Within r2SCAN, a Si dangling bond backed by two C and one N near the nitrided SiO2/4H-SiC(11-20) interface (0.6 Å into the 4H-SiC from interface 2, total charge 0, reaction: Si• + H2O → Si-OH + H) (remark: one path at one site in one model; the bonds that change differ from those named; an end point may not be fully relaxed; the reactants have a lower arrangement; not checked against measurements) is found to have a barrier for the forward reaction of 0.84 eV and a ΔE = E_final − E_initial of 0.06 eV.